First-principles data

CaTiPt2Ga2 (space group P-3m1) | r2SCAN meta-GGA | R(450 nm) 53 % | R(550 nm) 53 % | R(633 nm) 50 % | R(650 nm) 51 %
ordered Ba0.75Sr0.25Au (space group Im-3m) | r2SCAN meta-GGA | R(450 nm) 18 % | R(550 nm) 39 % | R(633 nm) 49 % | R(650 nm) 49 %
CaSc5Pt6 (space group Cmmm) | r2SCAN meta-GGA | R(450 nm) 31 % | R(550 nm) 57 % | R(633 nm) 60 % | R(650 nm) 62 %
Co4AlS8 (space group F-43m) | r2SCAN meta-GGA | R(450 nm) 42 % | R(550 nm) 43 % | R(633 nm) 44 % | R(650 nm) 43 %